compound, case, theory, remark, mean length of the stretching bonds [Å], Cartesian force constant between the bond's two atoms (along the bond) [eV/Å²]
α-cristobalite SiO2(101) surface with 4.9 single silanol groups per nm², "band of the O-H stretch of OH bonded to Hf (the lower in wavenumber of 2 such; one mode per cell) at the reacting site after the step Hf-O-H* + Ti(OMe)4 → Hf-O-Ti(OMe)3* + MeOH (earlier: HfCl4 binds at O-H and loses Cl as HCl, then H2O replaces the grafted group's Cl with OH, releasing HCl (three times)), A_cell = 1.6 nm²", r2SCAN+rVV10, the product may have lower forms, 0.962, 49.6